DFT results

compound & space group & case & method & remark & result & experimental value \\
\hline
SnSi7 & I-42m & Co substituting for Si (site 1 of 3), 1 in 28 & mBJ & - & total magnetization of the cell 1 Bohr magnetons; highest spin moment of any atom 1.068 Bohr magnetons & - \\
gallium phosphide (11$\bar{2}$0) & R$\bar{3}$m & film 7.8 angstroms in thickness & DFT (PBE) & - & conduction band minimum below the vacuum level 4.1 eV & GaP (cubic, F-43m): electron affinity 4 eV \\
TiMoTe4 & Pmn21 & sheet, 1 layer & r2SCAN+D3(BJ) & - & density of states within about 0.2 eV of the Fermi energy 0.723 states/eV per atom & - \\
YBi3O4Cl4 & - & sheet & DFT (PBE) & doubtful & E$_{vac}$ − E$_{VBM}$ 7.1 eV & - \\
selenium monosulfide & P4/mmm & - & DFT-LDA & - & density of states within about 0.4 eV of the Fermi energy 0.488 states/eV per atom & - \\
WNb & Cmme & - & DFT (PBE) & - & a-axis lattice constant 3.229 angstrom; unit-cell parameter b 4.574 angstrom; c-axis length 9.208 angstrom; density ρ 13.52 g/cc; average nearest-neighbor distance 2.760 angstrom; minimum distance between any two atoms 2.721 angstrom & - \\
lithium aluminum disulfide & R3m & Mg$_{Al}$, 1 in every 7 substituted & DFT (PBEsol) & - & a-axis lattice constant 3.743 angstrom; c-axis length 19.49 angstrom; doped-site bond distance d$_{avg}$, averaged over the 4 nearest neighbours 2.475 angstrom; change in cell volume per atom 1.228 % & - \\
BiInBa$_2$ (110) & Amm2 & film 5.4 angstroms in thickness & DFT (PBE) & - & average nearest-neighbor distance 3.382 angstrom; geometric slab thickness excluding atomic radii 3.813 angstrom; minimum distance between any two atoms 3.149 angstrom & - \\
Si$_5$C$_3$ & Pm & As$_{Si}$ (site 4 of 5), 1 in every 20 substituted & DFT-LDA & - & density of states within about 0.4 eV of the Fermi energy 0.166 states/eV per atom & - \\
Co3Al8 & C2/m & (100) surface, 8.1 Å film & DFT-LDA & - & surface energy γ 1.1 J m⁻² & - \\
ordered PbTe$_{0.5}$S$_{0.5}$ (110) & P4/mmm & film 6.3 angstroms in thickness & rev-vdW-DF2 & - & conduction band minimum below the vacuum level 3.7 eV & - \\
WReS4 & Cm & sheet, 2 layers & PBE+D3(BJ) & - & electron work function 4.3 eV & - \\
B3NP2 & Imm2 & (100) surface, 7.5 Å film & MACE-MPA-0 (machine-learned potential) & - & surface energy γ 1.1 J m⁻² & - \\
NbHfCN (11$\bar{2}$0) & R3m & film 6.3 angstroms in thickness & DFT (PBEsol) & - & average nearest-neighbor distance 2.111 angstrom; geometric slab thickness excluding atomic radii 4.761 angstrom; minimum distance between any two atoms 2.063 angstrom & - \\
La2Ni2In & P4/mbm & (100) surface, 3.8 Å film & DFT-LDA & - & electron work function 2.6 eV & - \\
AlB2-type YB2 & P6/mmm & S substituting for B, 1 in 16 & DFT (PBE) & - & density of states within about 0.4 eV of the Fermi energy 0.286 states/eV per atom & - \\